First-principles data

Compound, Symmetry, System, Theory, Result
cubic CdF6MgRb2, Fm-3m, "under biaxial strain of +2.25% in the (001) plane, other dimensions fixed", HSEsol, theoretical bandgap energy 6.96 eV
Fe2Pd3Zn, P4/mmm, -, WC, density of states N(E) averaged over approximately EF ± 0.2 eV 0.569 states/eV per atom; electron spin polarization in an energy window around EF -52.62 %; max. atomic spin moment ms 3.029 μ_B